Computed values

InGaZnO4 (amorphous, low density, 4.75 g/cm³), Ga atom (bonded to 4 O at 1.81 to 1.91 Å) (the lower in coupling of 2 such), sample 2, generated by quenching, no defect introduced
functional: r²SCAN with semicore states
remark: such values missed their lab check; a learned potential made the glass
quadrupole coupling C_Q of ⁷¹Ga: -14.5 MHz

CH3C(O)CHCCH2/Mo(321) adsorption system
functional: RPBE//rev-vdW-DF2
remark: the same calculation in rev-vdW-DF2 missed its lab check
adsorption energy (negative if bound): -2.90 eV
formation energy (against CH4(g), H2O(g) and H2(g)): 4.86 eV